Relaxed structures from a DFT study of interstitial H near the interface of HfO2 on GaN(0001)

They can include metastable forms and reference structures, such as a clean host or a free molecule. Learned potentials proposed many of the starting structures, and made any amorphous part.

A periodic cell (Ga75H5Hf36N75O73, charge -1), relaxed in r2SCAN:
264
Lattice="11.4785 0 0 -0.4415 11.47 0 0.3635 -0.1144 23.3649" pbc="T T T"
N 6.719 0.413 0.079
N 8.952 2.593 0.075
N 5.779 3.356 0.076
N 2.568 3.963 0.102
N 10.983 4.715 0.143
N 4.895 6.366 0.101
N 1.833 7.018 0.116
N 10.247 7.868 0.091
N 0.994 10.246 0.102
N 0.567 1.576 0.182
N 6.996 8.63 0.195
N 4.164 9.339 0.203
N 8.013 5.627 0.259
N 9.329 10.921 0.32
N 3.671 0.966 0.364
Ga 4.374 4.554 0.707
Ga 0.556 8.422 0.689
Ga 8.813 9.073 0.712
Ga 8.482 0.838 0.778
Ga 10.736 2.903 0.815
Ga 7.546 3.777 0.77
Ga 1.266 5.255 0.785
Ga 9.84 6.102 0.814
Ga 5.838 10.072 0.831
Ga 2.797 10.585 0.759
Ga 5.393 1.611 0.875
Ga 2.247 2.189 0.887
Ga 6.63 6.853 0.927
Ga 3.555 7.594 0.867
Ga -0.337 11.375 0.986
N 8.472 0.756 2.748
N 7.582 3.805 2.74
N 4.449 4.564 2.706
N 1.364 5.31 2.747
N 0.519 8.387 2.693
N 8.889 9.132 2.711
N 5.383 1.53 2.803
N 2.274 2.247 2.823
N 10.683 2.994 2.784
N 9.787 6.096 2.766
N 6.673 6.85 2.832
N 3.582 7.613 2.797
N 5.829 9.973 2.785
N 2.733 10.66 2.752
N -0.369 11.407 2.881
Ga 6.716 0.265 3.431
Ga 3.613 0.969 3.41
Ga 8.907 2.528 3.408
Ga 5.803 3.327 3.386
Ga 2.701 4.05 3.393
Ga 11.093 4.795 3.404
Ga 8.03 5.578 3.411
Ga 4.893 6.327 3.411
Ga 1.802 7.097 3.386
Ga 10.231 7.89 3.372
Ga 7.136 8.665 3.395
Ga 4.062 9.412 3.394
Ga 0.989 10.131 3.425
Ga 9.313 10.907 3.41
Ga 0.511 1.741 3.463
N 5.816 3.302 5.336
N 2.712 4.056 5.348
N 1.819 7.104 5.345
N 10.227 7.883 5.342
N 7.144 8.658 5.345
N 4.056 9.401 5.348
N 6.708 0.234 5.374
N 3.612 0.982 5.362
N 0.508 1.756 5.401
N 8.906 2.522 5.371
N 11.103 4.81 5.365
N 8.032 5.58 5.355
N 4.923 6.349 5.354
N 0.967 10.154 5.379
N 9.336 10.926 5.363
Ga 8.47 0.733 6.018
Ga 5.381 1.512 5.981
Ga 2.288 2.264 5.99
Ga 10.667 3.037 6.033
Ga 7.579 3.801 5.997
Ga 4.483 4.562 5.973
Ga 1.388 5.326 6.005
Ga 9.793 6.101 6.001
Ga 6.707 6.872 5.964
Ga 3.587 7.624 5.982
Ga 0.506 8.375 6.017
Ga 8.904 9.148 6.016
Ga 5.813 9.913 6.005
Ga 2.738 10.666 6.01
Ga 11.107 11.431 6.001
N 5.392 1.502 7.921
N 2.294 2.265 7.933
N 7.583 3.799 7.948
N 4.495 4.563 7.9
N 6.736 6.888 7.898
N 3.586 7.617 7.928
N 11.552 -0.019 7.953
N 8.472 0.721 7.969
N 10.676 3.042 8.003
N 1.392 5.327 7.965
N 9.797 6.101 7.959
N 0.503 8.379 7.971
N 8.913 9.161 7.969
N 5.805 9.905 7.956
N 2.738 10.664 7.959
Ga 4.962 6.359 8.501
Ga 6.69 0.215 8.593
Ga 3.631 0.993 8.558
Ga 0.544 1.751 8.601
Ga 8.892 2.506 8.586
Ga 5.797 3.29 8.57
Ga 2.745 4.053 8.557
Ga 11.108 4.845 8.638
Ga 8.021 5.599 8.571
Ga 1.838 7.111 8.616
Ga 10.211 7.881 8.642
Ga 7.146 8.662 8.623
Ga 4.051 9.371 8.632
Ga 0.956 10.177 8.574
Ga 9.366 10.929 8.64
N 5.034 6.386 10.38
N 6.687 0.206 10.536
N 3.651 0.99 10.484
N 5.776 3.298 10.498
N 2.758 4.039 10.487
N 8.021 5.589 10.52
N 0.947 10.195 10.509
N 0.571 1.767 10.575
N 8.881 2.486 10.556
N 11.101 4.849 10.637
N 1.787 7.106 10.589
N 10.195 7.886 10.598
N 7.152 8.702 10.577
N 4.025 9.333 10.592
N 9.389 10.945 10.602
Ga 7.531 3.802 11.046
Ga 2.383 2.272 11.13
Ga 10.668 3.029 11.07
Ga 6.714 6.908 11.108
Ga 0.481 8.442 11.122
Ga 2.734 10.676 11.102
Ga 8.437 0.668 11.159
Ga 5.396 1.52 11.187
Ga 4.481 4.678 11.191
Ga 1.459 5.271 11.163
Ga 11.592 -0.019 11.256
Ga 9.723 6.121 11.293
Ga 3.606 7.471 11.269
Ga 8.898 9.169 11.346
Ga 5.764 9.922 11.255
H 3.608 5.971 12.128
O 10.585 2.795 12.922
O 7.518 3.707 12.921
H 8.867 9.259 12.897
O 2.482 11.054 12.871
O 5.392 1.23 12.992
O 2.494 2.411 13.041
O 4.816 4.083 13.018
O 1.774 5.17 13.04
O 6.345 6.882 12.951
O 0.57 8.624 13.007
O 0.32 0.084 13.131
O 8.308 0.613 13.081
O 9.267 6.259 13.068
O 5.651 9.927 13.118
O 3.294 8.043 13.214
Hf 8.796 2.48 13.887
Hf 1.51 7.055 13.894
Hf 0.673 1.929 13.993
Hf 6.363 5.086 14.078
Hf 3.907 0.833 14.18
Hf 5.094 8.042 14.181
Hf 3.262 4.318 14.289
Hf 1.228 10.19 14.329
O 4.633 6.028 14.575
Hf 6.84 11.098 14.583
O 11.392 6.058 14.776
Hf 9.387 6.192 15.007
O 6.766 9.028 14.989
O 8.989 4.101 15.052
O 1.863 0.803 15.153
O 3.075 10.458 15.178
O 1.448 3.386 15.258
O 10.443 1.828 15.362
O 2.382 5.902 15.438
O 7.721 1.729 15.495
O 3.953 2.55 15.459
O 1.417 8.275 15.504
O 5.552 0.393 15.564
O 7.387 6.32 15.555
O 6.029 4.107 15.804
O 11.306 10.168 15.785
O 8.511 10.748 15.86
O 4.278 8.379 16.134
O 9.654 7.959 16.237
Hf 0.661 4.968 16.347
Hf 10.689 0.179 16.667
Hf 5.996 2.234 16.699
Hf 7.806 8.88 16.651
Hf 9.351 3.14 16.898
O 9.919 5.269 16.886
Hf 4.173 10.394 16.868
Hf 2.499 2.232 17.041
Hf 2.964 7.132 16.995
Hf -0.034 8.59 17.157
O 6.208 10.172 17.167
O 4.647 5.871 17.304
O 2.39 4.369 17.404
Hf 6.681 5.466 17.416
O 0.822 1.214 17.543
O 7.532 3.444 17.599
O 11.346 3.619 17.629
O 0.671 6.599 17.562
O 3.535 0.527 17.705
O 6.908 7.51 17.9
O 2.044 8.912 17.86
O 9.785 1.43 18.044
O 4.411 2.847 18.1
O 10.633 10.202 18.195
O 6.103 0.943 18.361
O 8.19 9.604 18.667
Hf 3.821 4.752 18.793
Hf 10.364 5.612 18.872
O 8.386 5.781 18.855
O 4.403 9.863 18.87
O 3.064 6.741 19.068
O 10.326 7.649 19.142
Hf 11.513 2.258 19.194
O 5.86 4.861 19.246
Hf 6.366 10.59 19.176
O 2.132 2.679 19.324
Hf 4.304 1.17 19.612
O 10.052 3.709 19.658
Hf 7.93 7.604 19.695
Hf 2.832 8.943 19.709
Hf 9.631 10.493 19.951
O 11.379 0.578 20.326
O 2.314 10.732 20.349
O 8.345 0.189 20.44
O 6.432 8.929 20.429
O 5.526 2.529 20.69
O 1.358 5.109 20.692
O 5.689 0.08 20.753
O 1.317 7.894 20.823
O 3.894 4.721 20.953
O 9.016 8.778 21.025
O 10.065 5.893 21.095
O 3.983 7.934 21.125
Hf 6.148 4.432 21.15
O 6.895 6.474 21.169
O 11.159 9.873 21.239
O 11.678 2.858 21.296
O 7.918 3.429 21.276
Hf 10.811 7.844 21.297
O 2.953 1.487 21.35
Hf 2.141 3.346 21.423
Hf 2.613 6.446 21.394
Hf 7.069 1.358 21.501
Hf 1.426 -0.044 21.621
Hf 9.984 3.92 21.681
Hf 5.777 8.026 22.041
H 8.276 5.749 22.632
H 3.989 0.954 22.71
H 9.796 10.809 22.674

A periodic cell (Ga75H5Hf36N75O73, charge -1), relaxed in r2SCAN:
264
Lattice="11.4785 0 0 -0.4415 11.47 0 0.3635 -0.1144 23.3649" pbc="T T T"
N 6.726 0.422 0.08
N 8.945 2.604 0.084
N 5.774 3.399 0.089
N 2.562 3.98 0.109
N 10.974 4.729 0.146
N 4.89 6.381 0.121
N 1.838 7.031 0.128
N 10.256 7.876 0.095
N 1.002 10.257 0.104
N 0.576 1.599 0.173
N 7.001 8.636 0.206
N 4.166 9.352 0.204
N 8.01 5.641 0.268
N 9.332 10.933 0.311
N 3.671 0.988 0.351
Ga 4.359 4.578 0.724
Ga 0.561 8.434 0.69
Ga 8.82 9.081 0.701
Ga 8.487 0.85 0.784
Ga 10.731 2.916 0.805
Ga 7.549 3.794 0.779
Ga 1.259 5.269 0.785
Ga 9.835 6.114 0.817
Ga 5.84 10.08 0.829
Ga 2.803 10.603 0.751
Ga 5.396 1.637 0.852
Ga 2.248 2.211 0.888
Ga 6.629 6.861 0.94
Ga 3.553 7.614 0.874
Ga -0.334 11.393 0.966
N 8.465 0.77 2.749
N 7.571 3.823 2.749
N 4.437 4.582 2.719
N 0.51 8.404 2.693
N 8.88 9.146 2.707
N 2.728 10.679 2.746
N 5.378 1.55 2.788
N 2.266 2.265 2.824
N 10.672 3.009 2.778
N 1.352 5.327 2.751
N 9.772 6.111 2.771
N 6.661 6.864 2.844
N 3.574 7.631 2.805
N 5.823 9.987 2.786
N -0.379 11.423 2.865
Ga 6.706 0.283 3.422
Ga 3.61 0.989 3.397
Ga 0.499 1.755 3.448
Ga 8.897 2.544 3.404
Ga 5.791 3.343 3.387
Ga 2.688 4.068 3.395
Ga 11.078 4.809 3.395
Ga 8.016 5.595 3.421
Ga 4.881 6.344 3.418
Ga 1.791 7.115 3.382
Ga 10.221 7.906 3.367
Ga 7.129 8.678 3.395
Ga 4.054 9.43 3.39
Ga 0.98 10.15 3.411
Ga 9.307 10.919 3.4
N 3.601 1.002 5.349
N 5.796 3.321 5.341
N 1.802 7.126 5.341
N 10.208 7.899 5.338
N 4.041 9.421 5.346
N 6.691 0.253 5.366
N 0.488 1.77 5.386
N 8.886 2.539 5.368
N 2.696 4.075 5.353
N 11.079 4.827 5.356
N 8.005 5.598 5.369
N 4.902 6.366 5.363
N 7.126 8.665 5.35
N 0.948 10.172 5.366
N 9.319 10.937 5.354
Ga 11.528 -0.023 5.988
Ga 8.455 0.747 6.005
Ga 5.366 1.53 5.977
Ga 2.267 2.275 5.968
Ga 10.65 3.052 6.018
Ga 7.558 3.814 6.001
Ga 4.467 4.582 5.982
Ga 1.362 5.347 5.985
Ga 9.771 6.118 5.995
Ga 6.676 6.885 5.984
Ga 3.569 7.645 5.976
Ga 0.486 8.395 6.005
Ga 8.884 9.161 6.013
Ga 5.801 9.931 5.994
Ga 2.717 10.689 5.988
N 11.524 -0.005 7.939
N 5.374 1.521 7.921
N 2.265 2.274 7.907
N 4.471 4.588 7.923
N 1.353 5.355 7.941
N 6.679 6.892 7.932
N 3.559 7.65 7.927
N 5.792 9.923 7.943
N 2.707 10.697 7.934
N 8.455 0.732 7.953
N 10.654 3.057 7.983
N 7.555 3.808 7.958
N 9.761 6.119 7.951
N 0.475 8.4 7.961
N 8.882 9.169 7.968
Ga 3.608 1.017 8.542
Ga 2.693 4.066 8.506
Ga 4.903 6.391 8.544
Ga 6.68 0.23 8.582
Ga 0.515 1.765 8.585
Ga 8.877 2.513 8.573
Ga 5.773 3.3 8.579
Ga 11.071 4.859 8.618
Ga 7.992 5.612 8.573
Ga 1.808 7.133 8.59
Ga 10.185 7.895 8.636
Ga 7.118 8.668 8.631
Ga 4.027 9.423 8.588
Ga 0.931 10.198 8.559
Ga 9.341 10.939 8.632
N 2.689 4.053 10.417
N 6.685 0.216 10.52
N 3.632 1.031 10.467
N 8.869 2.488 10.529
N 5.745 3.307 10.544
N 7.977 5.6 10.514
N 4.894 6.424 10.47
N 4.006 9.435 10.539
N 0.926 10.216 10.492
N 0.541 1.778 10.556
N 11.057 4.865 10.61
N 1.788 7.126 10.564
N 10.179 7.895 10.591
N 7.112 8.676 10.581
N 9.364 10.944 10.593
Ga 7.535 3.805 11.047
Ga 2.347 2.295 11.098
Ga 10.645 3.043 11.07
Ga 4.425 4.63 11.086
Ga 1.405 5.292 11.12
Ga 0.464 8.459 11.109
Ga 2.695 10.739 11.094
Ga 11.563 -0.006 11.248
Ga 8.427 0.68 11.162
Ga 5.381 1.495 11.208
Ga 6.664 6.882 11.153
Ga 3.559 7.663 11.173
Ga 5.756 9.939 11.25
Ga 9.69 6.135 11.296
Ga 8.868 9.168 11.338
H 3.923 5.168 12.469
O 10.608 2.812 12.923
O 7.654 3.683 12.879
H 8.851 9.262 12.888
O 2.493 11.04 12.874
O 5.426 1.003 12.962
O 2.531 2.437 12.997
O 1.754 5.225 12.956
O 6.429 6.721 12.985
O 0.638 8.635 12.974
O 0.32 0.108 13.11
O 8.32 0.606 13.086
O 9.317 6.283 13.081
O 3.401 7.787 13.068
O 5.665 9.787 13.09
O 5.127 3.605 13.56
Hf 8.84 2.441 13.915
Hf 1.506 7.03 13.89
Hf 0.722 1.955 13.983
Hf 3.955 0.803 14.22
Hf 3.374 4.306 14.169
Hf 6.459 4.887 14.208
Hf 5.19 7.918 14.15
Hf 1.217 10.206 14.321
O 4.712 5.908 14.563
Hf 6.856 11.044 14.593
O 11.407 6.027 14.77
Hf 9.396 6.19 15.024
O 6.803 8.979 14.964
O 1.87 0.794 15.123
O 8.805 4.124 15.076
O 1.535 3.387 15.224
O 3.064 10.44 15.18
O 10.453 1.863 15.359
O 2.432 5.908 15.392
O 7.71 1.711 15.509
O 1.403 8.294 15.473
O 5.58 0.305 15.582
O 4.006 2.422 15.594
O 7.429 6.411 15.692
O 11.289 10.173 15.76
O 8.5 10.71 15.866
O 6.074 4.117 16.03
O 4.293 8.309 16.064
Hf 0.725 4.934 16.317
O 9.696 7.944 16.255
Hf 10.679 0.167 16.66
Hf 6.015 2.185 16.75
Hf 7.781 8.755 16.659
Hf 9.355 3.143 16.92
O 9.975 5.237 16.853
Hf 4.165 10.302 16.87
Hf 3.006 7.061 17.003
Hf 2.539 2.208 17.084
Hf 0.006 8.587 17.124
O 6.212 10.084 17.162
O 2.454 4.381 17.388
O 4.681 5.895 17.375
O 0.835 1.194 17.531
Hf 6.73 5.451 17.513
O 0.722 6.587 17.525
O 11.397 3.605 17.609
O 3.558 0.466 17.747
O 7.592 3.381 17.706
O 2.151 8.895 17.821
O 9.795 1.421 18.039
O 6.873 7.509 18.015
O 4.401 2.776 18.209
O 10.679 10.199 18.172
O 6.16 0.897 18.388
O 8.241 9.553 18.657
Hf 3.853 4.713 18.817
Hf 10.436 5.623 18.839
O 8.454 5.801 18.822
O 4.448 9.831 18.891
O 3.045 6.693 19.113
O 10.436 7.652 19.143
Hf 11.507 2.25 19.181
Hf 6.419 10.53 19.157
O 2.046 2.772 19.338
O 5.882 4.809 19.298
Hf 4.357 1.062 19.645
O 10.076 3.739 19.628
Hf 2.869 8.899 19.706
Hf 7.968 7.574 19.752
Hf 9.685 10.458 19.932
O 11.434 0.55 20.305
O 8.409 0.15 20.425
O 2.389 10.706 20.368
O 6.491 8.921 20.469
O 5.565 2.461 20.744
O 5.758 0.01 20.767
O 1.296 5.139 20.799
O 1.37 7.906 20.851
O 3.873 4.678 20.96
O 9.07 8.764 21.033
O 10.031 5.915 21.074
O 4.021 7.911 21.123
Hf 6.154 4.365 21.206
O 6.907 6.442 21.196
O 11.207 9.853 21.228
O 2.958 1.492 21.302
O 11.631 2.833 21.301
O 7.943 3.409 21.278
Hf 10.865 7.822 21.297
Hf 2.093 3.336 21.42
Hf 2.643 6.421 21.411
Hf 7.132 1.302 21.484
Hf 1.463 -0.067 21.6
Hf 9.981 3.942 21.66
Hf 5.793 8.012 22.052
H 8.265 5.764 22.641
H 3.985 0.984 22.698
H 9.784 10.831 22.662

A periodic cell (Ga75H5Hf36N75O73, charge -1), relaxed in r2SCAN:
264
Lattice="11.4785 0 0 -0.4415 11.47 0 0.3635 -0.1144 23.3649" pbc="T T T"
N 6.725 0.399 0.082
N 8.956 2.581 0.066
N 5.79 3.334 0.073
N 2.572 3.951 0.104
N 10.991 4.706 0.137
N 4.904 6.349 0.107
N 1.839 7.005 0.118
N 10.251 7.859 0.101
N 0.997 10.235 0.105
N 0.57 1.564 0.18
N 6.999 8.616 0.209
N 4.169 9.326 0.214
N 8.019 5.617 0.262
N 9.334 10.907 0.322
N 3.677 0.951 0.37
Ga 4.381 4.537 0.699
Ga 0.565 8.409 0.686
Ga 8.815 9.061 0.716
Ga 8.489 0.826 0.771
Ga 10.739 2.894 0.801
Ga 7.556 3.765 0.763
Ga 1.274 5.244 0.783
Ga 9.847 6.088 0.812
Ga 5.844 10.061 0.833
Ga 2.8 10.571 0.757
Ga 5.4 1.594 0.875
Ga 2.253 2.178 0.88
Ga 6.636 6.838 0.928
Ga 3.56 7.577 0.865
Ga -0.333 11.361 0.986
N 8.485 0.745 2.744
N 7.593 3.794 2.738
N 4.459 4.549 2.704
N 1.373 5.299 2.749
N 0.529 8.374 2.695
N 8.899 9.119 2.717
N 5.393 1.517 2.804
N 2.28 2.235 2.82
N 10.693 2.985 2.777
N 9.797 6.083 2.768
N 6.682 6.835 2.836
N 3.592 7.599 2.8
N 5.84 9.959 2.79
N 2.74 10.647 2.754
N -0.361 11.396 2.882
Ga 6.73 0.254 3.422
Ga 3.621 0.958 3.4
Ga 8.92 2.517 3.401
Ga 5.816 3.314 3.379
Ga 2.709 4.037 3.385
Ga 11.102 4.782 3.401
Ga 8.04 5.566 3.409
Ga 4.903 6.311 3.407
Ga 1.812 7.086 3.385
Ga 10.241 7.877 3.371
Ga 7.147 8.648 3.393
Ga 4.071 9.398 3.388
Ga 0.996 10.119 3.419
Ga 9.323 10.895 3.408
Ga 0.518 1.73 3.457
N 5.834 3.288 5.331
N 2.722 4.045 5.344
N 1.834 7.096 5.35
N 10.241 7.87 5.344
N 7.159 8.637 5.347
N 4.069 9.39 5.348
N 6.729 0.224 5.364
N 3.622 0.974 5.351
N 0.519 1.744 5.399
N 8.925 2.511 5.366
N 11.117 4.8 5.367
N 8.045 5.571 5.358
N 4.935 6.333 5.354
N 0.974 10.142 5.374
N 9.349 10.912 5.363
Ga 8.488 0.725 6.012
Ga 5.394 1.494 5.962
Ga 2.297 2.253 5.981
Ga 10.683 3.028 6.032
Ga 7.599 3.789 5.987
Ga 4.496 4.543 5.959
Ga 1.402 5.316 6.001
Ga 9.807 6.089 6.003
Ga 6.715 6.854 5.97
Ga 3.605 7.611 5.977
Ga 0.518 8.365 6.014
Ga 8.917 9.134 6.015
Ga 5.834 9.904 5.985
Ga 2.742 10.659 5.989
Ga 11.118 11.419 6.001
N 5.408 1.477 7.901
N 2.304 2.257 7.927
N 7.612 3.788 7.938
N 4.511 4.531 7.89
N 6.734 6.864 7.915
N 3.617 7.609 7.935
N 5.836 9.9 7.932
N 2.738 10.666 7.934
N 11.567 -0.032 7.955
N 8.499 0.715 7.965
N 10.699 3.038 8.006
N 1.412 5.325 7.97
N 9.812 6.09 7.965
N 0.517 8.371 7.972
N 8.926 9.146 7.971
Ga 3.644 0.988 8.542
Ga 5.834 3.257 8.527
Ga 2.756 4.038 8.545
Ga 4.969 6.315 8.503
Ga 6.72 0.205 8.576
Ga 0.559 1.738 8.604
Ga 8.918 2.498 8.588
Ga 11.128 4.84 8.643
Ga 8.037 5.586 8.579
Ga 1.857 7.115 8.602
Ga 10.226 7.87 8.647
Ga 7.157 8.644 8.616
Ga 4.073 9.401 8.566
Ga 0.97 10.166 8.581
Ga 9.382 10.916 8.644
N 4.988 6.28 10.41
N 6.729 0.199 10.517
N 3.667 0.997 10.466
N 5.845 3.234 10.453
N 2.789 4.038 10.485
N 8.025 5.583 10.525
N 4.061 9.411 10.514
N 0.969 10.178 10.52
N 0.592 1.756 10.574
N 8.919 2.486 10.558
N 1.863 7.13 10.591
N 10.216 7.873 10.599
N 7.146 8.665 10.563
N 9.407 10.928 10.608
N 11.145 4.86 10.654
Ga 2.396 2.265 11.141
Ga 10.705 3.029 11.079
Ga 7.57 3.791 11.056
Ga 4.565 4.523 11.094
Ga 1.508 5.299 11.145
Ga 6.696 6.882 11.146
Ga 3.697 7.598 11.062
Ga 2.743 10.7 11.101
Ga 8.47 0.667 11.166
Ga 5.424 1.48 11.166
Ga 0.495 8.432 11.162
Ga 5.804 9.929 11.233
Ga 11.612 -0.034 11.276
Ga 9.733 6.119 11.313
Ga 8.901 9.148 11.345
H 4.224 7.3 12.484
O 10.603 2.809 12.924
O 7.499 3.736 12.926
O 4.785 4.286 12.94
H 8.825 9.25 12.892
O 2.526 11.071 12.877
O 5.389 1.322 12.972
O 2.515 2.429 13.027
O 2.073 5.364 12.96
O 6.461 6.945 12.986
O 0.441 8.569 13.04
O 0.38 0.067 13.13
O 8.306 0.636 13.079
O 9.288 6.241 13.086
O 5.618 9.975 13.077
O 2.927 8.463 13.768
Hf 8.807 2.507 13.884
Hf 0.694 1.905 14
Hf 1.465 7.069 13.969
Hf 6.398 5.204 14.056
Hf 4.933 8.151 14.128
Hf 3.924 0.879 14.178
Hf 3.317 4.377 14.35
Hf 1.361 10.087 14.341
O 4.635 6.15 14.56
Hf 6.869 11.102 14.597
O 11.401 5.96 14.771
O 8.976 4.113 15.048
Hf 9.412 6.18 15.034
O 6.652 9.046 14.995
O 1.91 0.856 15.181
O 1.473 3.446 15.172
O 10.462 1.809 15.337
O 3.125 10.567 15.256
O 5.61 0.454 15.541
O 7.784 1.762 15.531
O 3.981 2.577 15.463
O 2.392 5.903 15.498
O 7.415 6.368 15.591
O 1.311 8.197 15.671
O 6.002 4.161 15.758
O -0.1 10.173 15.787
O 8.52 10.693 15.809
O 4.252 8.457 16.224
O 9.64 7.943 16.251
Hf 0.668 4.929 16.38
Hf 10.703 0.144 16.637
Hf 7.752 8.827 16.619
Hf 5.993 2.282 16.688
Hf 9.327 3.103 16.89
O 9.913 5.22 16.904
Hf 4.251 10.474 16.899
Hf 2.489 2.186 17.027
Hf 2.944 7.206 17.016
Hf 11.411 8.579 17.213
O 6.268 10.211 17.175
O 4.613 5.87 17.29
O 2.375 4.299 17.416
Hf 6.654 5.492 17.412
O 0.825 1.155 17.549
O 11.356 3.507 17.542
O 7.5 3.47 17.589
O 3.52 0.532 17.742
O 0.581 6.529 17.651
O 6.845 7.528 17.92
O 9.774 1.403 18.027
O 1.946 8.882 17.97
O 4.423 2.856 18.096
O 10.597 10.22 18.191
O 6.056 0.915 18.324
O 8.183 9.579 18.671
Hf 3.804 4.761 18.778
O 8.37 5.819 18.837
Hf 10.357 5.651 18.866
O 4.411 9.851 18.874
O 3.06 6.741 19.082
Hf 11.512 2.235 19.167
O 5.847 4.887 19.242
O 10.283 7.686 19.169
Hf 6.376 10.596 19.192
O 2.135 2.627 19.335
Hf 4.294 1.2 19.617
O 10.08 3.727 19.616
Hf 7.926 7.629 19.692
Hf 2.837 8.963 19.745
Hf 9.62 10.491 19.95
O 11.369 0.573 20.325
O 8.339 0.201 20.432
O 2.323 10.749 20.376
O 6.427 8.949 20.453
O 5.546 2.544 20.674
O 1.362 5.093 20.675
O 5.692 0.102 20.754
O 1.308 7.89 20.847
O 3.894 4.711 20.95
Hf 6.146 4.45 21.134
O 10.074 5.894 21.093
O 3.985 7.922 21.145
O 9.002 8.793 21.056
O 6.899 6.481 21.173
O 11.159 9.878 21.241
O 11.673 2.844 21.285
O 7.929 3.445 21.264
Hf 10.8 7.855 21.311
O 2.967 1.493 21.379
Hf 2.135 3.339 21.418
Hf 2.606 6.438 21.38
Hf 7.07 1.373 21.507
Hf 1.416 -0.031 21.625
Hf 9.99 3.92 21.65
Hf 5.782 8.02 22.047
H 8.284 5.737 22.635
H 3.993 0.941 22.715
H 9.803 10.785 22.675
